TASK gives near-interface Ga_Hf in an a-HfO2/a-In3GaZn2O8 stack (5.8 Å into the amorphous HfO2 from interface 2, at a site bonded to 6 O) (remark: one site in one model; involves a charge at which the stack's own anions bond to each other; the same calculation in HSE06 missed its lab check) a (+1/-1) charge transition level above the a-In3GaZn2O8 VBM of 0.35 eV.